Compound & Case & Method & Remark & Excess specific resistance relative to the clean boundary [fΩ m²] & Specific resistance [fΩ m²] & ⟨R⟩, average electron reflection probability [%] & Area-normalised Landauer conductance, G/A [×10¹⁵ S/m²] \\
\hline
B at the Σ13 (510) symmetric tilt boundary with a [001] tilt axis in bcc tungsten & interstitial site, solute coverage 1.3 atoms/nm² & PBEsol + Landauer transport & the same calculation in r2SCAN missed its lab check on pure metals' clean boundaries; may not be converged & -0.052 & 0.703 & 40.3 & 0.5740 \\
S at the (11-22)[1-100] symmetric tilt grain boundary in hcp Ru & substituting for Ru, 1.06 solute atoms per nm² & r²SCAN + Landauer transport & this method missed its lab check on pure metals' clean boundaries; may not be converged & 0.090 & 0.482 & 44.7 & 0.9287 \\
fcc Ir Σ5(001) twist GB with F solute & taking the place of iridium atoms, 1.35 solute atoms per square nanometre & r²SCAN + Landauer transport & this method missed its lab check on pure metals' clean boundaries; may not be converged & 0.050 & 0.654 & 57.0 & 0.8716 \\
Mo at the Σ9 (114)[1-10] symmetric tilt grain boundary in fcc Rh & taking the place of rhodium atoms, 3.26 solute atoms per square nanometre & LAK + Landauer transport & the same calculation in r2SCAN missed its lab check on pure metals' clean boundaries; may not be converged & 0.075 & 0.474 & 53.1 & 1.120 \\
Ti substituting for Al at the Σ3 (111)[1-10] symmetric tilt grain boundary in CsCl-type RuAl & 1.62 solute atoms per nm² & LAK + Landauer transport & the same calculation in r2SCAN missed its lab check on pure metals' clean boundaries; the solute hardly binds there; the solute's site lies off the boundary plane; may not be converged & 0.020 & 1.55 & 68.2 & 0.4409 \\
P solute at the Σ19(331)[1-10] STGB in fcc Cu & taking the place of copper atoms, 3.59 solute atoms per square nanometre & LAK + Landauer transport & the same calculation in r2SCAN missed its lab check on pure metals' clean boundaries; may not be converged & 0.213 & 0.477 & 35.5 & 0.7447 \\
Sc at the Σ5 (001) twist grain boundary in bcc Mo & substituting for Mo, 2.01 solute atoms per nm² & r²SCAN + Landauer transport & this method missed its lab check on pure metals' clean boundaries; may not be converged & 0.14 & 1.26 & 60.9 & 0.4833 \\